First-principles data

| Compound | Symmetry | Theory | Result |
|---|---|---|---|
| AgZnPS4 | I-4 | r2SCAN | per-atom electron population of the occupied Ag(4d) states 9.8; occupied Ag 4d band center relative to the valence band maximum -2.80 eV; per-atom electron population of the occupied Zn(3d) states 10; occupied Zn 3d band center relative to the valence band maximum -6.60 eV; per-atom electron population of the occupied P(3p) states 2.8; per-atom electron population of the occupied S(3p) states 4.7 |
| Cs3Ba4(CO3)3F5 | P6_3mc | r2SCAN | Pugh ratio (K/G) 2.10; speed of sound (longitudinal) 3.87 km s⁻¹; shear sound velocity 2.09 km s⁻¹; average speed of sound 2.33 km s⁻¹; Debye temperature θ_D 264 K; minimum lattice thermal conductivity κ_min 0.65 W/(m K) |
| Mn2ZrSe4 | P4_122 | r2SCAN | net magnetic moment μ 0.00 μB per atom |
| Rb2Sn(IO3)6 | R-3 | r2SCAN | formation energy per atom -0.74 eV per atom |
| Ta2Rh5Ga | Pbam | r2SCAN | R at λ = 450 nm 55 %; R at λ = 550 nm 55 %; R at λ = 633 nm 54 %; R at λ = 650 nm 54 % |
| Sr2Au4Zn3Bi | P-4m2 | r2SCAN | principal EFG component V_zz at the Sr site -1.94 ×10²¹ V/m²; EFG asymmetry parameter η at the Sr site 0.55; magnitude of the Sr quadrupole coupling constant 14.3 MHz; position of the highest-frequency peak in the strontium NQR spectrum 2.33 MHz; principal EFG component V_zz at the Bi site -24.3 ×10²¹ V/m²; EFG asymmetry parameter η at the Bi site 0.00 |
| ScZn2In | Cmcm | r2SCAN | magnitude of the Zn quadrupole coupling constant 9.09 MHz; position of the highest-frequency peak in the zinc NQR spectrum 2.71 MHz; principal EFG component V_zz at the In site 11.3 ×10²¹ V/m²; EFG asymmetry parameter η at the In site 0.39; magnitude of the In quadrupole coupling constant 210 MHz; position of the highest-frequency peak in the indium NQR spectrum 34.6 MHz |
| Rb3LiTh2Te6 | C2/m | r2SCAN+rVV10 | principal EFG component V_zz at the Li site 0.011 ×10²¹ V/m²; EFG asymmetry parameter η at the Li site 0.44; magnitude of the Li quadrupole coupling constant 0.010 MHz; position of the highest-frequency peak in the lithium NQR spectrum 0.005 MHz; principal EFG component V_zz at the Th site 4.28 ×10²¹ V/m²; EFG asymmetry parameter η at the Th site 0.10 |
| Ti7Zn3 | C2/m | r2SCAN | average QTAIM atomic volume of Ti 14.3 Å3; average QTAIM atomic volume of Zn 20.4 Å3 |
| La4AgN2 | Cmcm | r2SCAN | 5d-projected local density of states at the Fermi level per eV per lanthanum atom 0.82; 4f-projected local density of states at the Fermi level per eV per lanthanum atom 0.074; 4d-projected local density of states at the Fermi level per eV per silver atom 0.045; 2p-projected local density of states at the Fermi level per eV per nitrogen atom 0.10 |
| Y3CoGa | C2/m | r2SCAN | V/N 24.2 A^3/atom |
| YMgAlS4 | Imma | HSE06 | calculated lowest direct bandgap 2.14 eV; calculated band-gap energy (incl. SOC) 2.12 eV |
| ZrRh5P | P4/mmm | r2SCAN | σ_abs/V for a small spherical nanoparticle in water at λ = 400–700 nm 11 μm²/μm³; σ_abs/V for a small spherical nanoparticle in water at λ = 700–1350 nm 5.2 μm²/μm³ |
| ScNiIn | P-62m | r2SCAN | per-atom electron population of the occupied In(5p) states 2.6; centre of gravity of the occupied In 5p states with respect to the Fermi energy -2.65 eV |
| CaEuPd4Tl2 | P-6m2 | r2SCAN | unscreened free-carrier plasma energy ħω_p 4.46 eV; minimum Drude plasma frequency over polarization directions 3.10 eV; lowest plasmon energy ħω_pl 10.26 eV; −ε_1/ε_2 at 633 nm 0.61; solar energy absorption of an opaque layer 35 %; visible transmittance T_vis at a film thickness of 10 nm 41 % |
| Ta4CN3 | Pm-3m | r2SCAN | principal EFG component V_zz at the C site 0.00 ×10²¹ V/m²; principal EFG component V_zz at the N site 0.02 ×10²¹ V/m² |